Bi1 Sb3 Sc5 Te1 (#63)
functional: DFT (r2SCAN)
ΔE_f: -1.12 eV/atom